Simulation summary

CuAu-type CuInS₂ was studied in PBEsol, where its elastic constant C33 equals 97.09 GPa, its elastic constant C44 equals 35.64 GPa and its Poisson's ratio (Hill average) equals 0.345.
Within r2SCAN, SrNi₂Mg₃ (space group #191) is found to have an elastic constant C33 of 95.00 GPa, an elastic constant C44 of 37.68 GPa, a Poisson's ratio (Hill average) of 0.261, a longitudinal speed of sound in a polycrystal of 4.974 km/s, a transverse speed of sound in a polycrystal of 2.829 km/s and an elastic Debye temperature of 341.7 K.
AgO (space group #131) was studied in r2SCAN, where its elastic constant C33 equals 225.5 GPa, its elastic constant C44 equals 3.38 GPa and its Poisson's ratio (Hill average) equals 0.467.
Within N12, MgLaIrSi₂ (space group #119) is found to have an elastic constant C33 of 233.2 GPa, an elastic constant C44 of 101.7 GPa, a Poisson's ratio (Hill average) of 0.257, a longitudinal speed of sound in a polycrystal of 5.582 km/s, a transverse speed of sound in a polycrystal of 3.192 km/s and an elastic Debye temperature of 404.4 K.
HfTi₂Ga₂ (space group #127) was studied in HISS, where its elastic constant C33 equals 206.6 GPa, its elastic constant C44 equals 123.8 GPa and its Poisson's ratio (Hill average) equals 0.209.
Y₃NiGa₃Sn₂ (space group #189) was studied in PBEsol, where its elastic constant C33 equals 150.4 GPa, its elastic constant C44 equals 62.96 GPa, its Poisson's ratio (Hill average) equals 0.280, its longitudinal speed of sound in a polycrystal equals 4.365 km/s, its transverse speed of sound in a polycrystal equals 2.412 km/s and its elastic Debye temperature equals 290.4 K.
LiAgHgBr₄ (space group #82) was studied in PBEsol, where its elastic constant C33 equals 14.31 GPa, its elastic constant C44 equals 7.08 GPa, its highest zone-centre vibration of the computed cell equals 314.9 cm⁻¹, its energy of mixing from Li2HgBr4 and Ag2HgBr4 in the I-4 structure equals 0.091 meV/atom, its Poisson's ratio (Hill average) equals 0.340 and its longitudinal speed of sound in a polycrystal equals 1.942 km/s.
CaLa₂Pd₂ (space group #127) was studied in PBEsol, where its elastic constant C33 equals 87.12 GPa, its elastic constant C44 equals 20.03 GPa, its Poisson's ratio (Hill average) equals 0.385, its longitudinal speed of sound in a polycrystal equals 3.412 km/s, its transverse speed of sound in a polycrystal equals 1.475 km/s and its elastic Debye temperature equals 167.7 K.
Within PBEsol, Sc₄Zr (space group #87) is found to have an elastic constant C33 of 88.45 GPa, an elastic constant C44 of 43.02 GPa, a Poisson's ratio (Hill average) of 0.287, a longitudinal speed of sound in a polycrystal of 5.143 km/s, a transverse speed of sound in a polycrystal of 2.811 km/s and an elastic Debye temperature of 327.9 K.
Nb2WCN2 (space group P-6m2) was studied in PBEsol, where its elastic constant C33 equals 740.4 GPa, its elastic constant C44 equals 214.3 GPa, its Poisson's ratio (Hill average) equals 0.243, its longitudinal speed of sound in a polycrystal equals 7.616 km/s, its transverse speed of sound in a polycrystal equals 4.435 km/s and its elastic Debye temperature equals 666.4 K.
Within PBEsol, Hf₄C₃N (space group #123) is found to have an elastic constant C33 of 550.3 GPa, an elastic constant C44 of 187.8 GPa, a Poisson's ratio (Hill average) of 0.191, a longitudinal speed of sound in a polycrystal of 6.319 km/s, a transverse speed of sound in a polycrystal of 3.908 km/s and an elastic Debye temperature of 559.9 K.
Within PBEsol, V₈Ga₂C₃N₃ (space group #164) is found to have an elastic constant C33 of 401.2 GPa, an elastic constant C44 of 160.3 GPa and a Poisson's ratio (Hill average) of 0.240.
ScRuNiSi₂ (space group #119) was studied in PBEsol, where its elastic constant C33 equals 301.8 GPa, its elastic constant C44 equals 81.27 GPa, its Poisson's ratio (Hill average) equals 0.289, its longitudinal speed of sound in a polycrystal equals 6.860 km/s, its transverse speed of sound in a polycrystal equals 3.739 km/s and its elastic Debye temperature equals 510.1 K.
TiSiSb (space group #129) was studied in PBEsol, where its elastic constant C33 equals 230.4 GPa, its elastic constant C44 equals 109.9 GPa, its Poisson's ratio (Hill average) equals 0.178, its longitudinal speed of sound in a polycrystal equals 6.365 km/s, its transverse speed of sound in a polycrystal equals 3.983 km/s and its elastic Debye temperature equals 503.1 K.
Within PBEsol, Mg3Y3RhPd2 (space group P-62m) is found to have an elastic constant C33 of 100.8 GPa, an elastic constant C44 of 35.57 GPa, a Poisson's ratio (Hill average) of 0.353, a longitudinal speed of sound in a polycrystal of 4.455 km/s, a transverse speed of sound in a polycrystal of 2.124 km/s and an elastic Debye temperature of 258.7 K.
Within PBEsol, Pt₈Sn (space group #139) is found to have an elastic constant C33 of 320.3 GPa, an elastic constant C44 of 79.81 GPa, a Poisson's ratio (Hill average) of 0.386, a longitudinal speed of sound in a polycrystal of 4.170 km/s, a transverse speed of sound in a polycrystal of 1.795 km/s and an elastic Debye temperature of 242.5 K.